Computed values

Within r2SCAN with HSE06 band edges, selenium on the fluorine site (SeF) in calcium difluoride (CaF2) (space group Fm-3m) (remark: a further charge may be stable; the carriers may be the host's own; a charge may not be stable; this method missed its lab check) is found to have a highest stable charge q of 5 e.
Within DD-RSH-CAM, tungsten on the magnesium site (WMg) in CdMg3Te4 (space group P-43m) (ordered alloy) is found to have a highest stable charge q of 2 e and a lowest stable charge state of -1 e.
Ce on Ga's site in α-Ga2O3 (space group R-3c) was studied in DD-RSH-CAM (remark: the carriers may be the host's own; a charge may not be stable; a further charge may be stable; not checked against measurements), where its highest stable charge q equals 2 e.
Within DD-RSH-CAM, Bi on Al's site in GaAl7N8 (space group Cm) (an ordered alloy, on the 4b site with 4 N neighbours at a mean 1.89 Å) is found to have a highest stable charge q of 2 e and a lowest stable charge state of -2 e.
Within r2SCAN with HSE06 band edges, interstitial palladium (Pd_i) in rhombohedral barium metatitanate (remark: a lower state may be missing; a further charge may be stable) is found to have a highest stable charge q of 4 e and a lowest stable charge state of 0.00 e.
Molybdenum on the zinc site (MoZn) in MgSe4Zn3 (space group P-43m) (ordered alloy) was studied in HSE06, where its highest stable charge q equals 2 e.
Within r2SCAN with HSE06 band edges, palladium on the aluminum site (PdAl) in Al7N8Sc (space group Cm) (chemically ordered alloy, 2a site, 4 N neighbors, mean bond length 1.91 Å) is found to have a highest stable charge q of 2 e and a lowest stable charge state of -3 e.
Br on O's site in HfZrO4 (space group P21) (an ordered alloy, on the 2a site with 2 Zr + 1 Hf + 1 O neighbours at a mean 2.21 Å) was studied in HSE06 (remark: the carriers may be the host's own; a further charge may be stable; this method missed its lab check), where its highest stable charge q equals 1 e and its lowest stable charge state equals 0.00 e.
Br on As's site in Al2SbAs (space group P-4m2) (an ordered alloy) was studied in r2SCAN+rVV10 with HSE06 band edges (remark: a further charge may be stable), where its highest stable charge q equals 2 e and its lowest stable charge state equals 0.00 e.
I on Se's site in rock-salt PbSe (space group Fm-3m) was studied in r2SCAN+rVV10 with HSE06 band edges (remark: a further charge may be stable; this method missed its lab check), where its highest stable charge q equals 1 e and its lowest stable charge state equals 0.00 e.
Within DD-RSH-CAM, fluorine on the arsenic site (FAs) in Al3As4In (space group P-43m) (ordered alloy) (remark: a further charge may be stable) is found to have a highest stable charge q of 2 e.
Barium on the aluminum site (BaAl) in AlGaSb2 (space group P-4m2) (ordered alloy) was studied in DD-RSH-CAM (remark: a further charge may be stable; this method missed its lab check), where its highest stable charge q equals 1 e and its lowest stable charge state equals -1 e.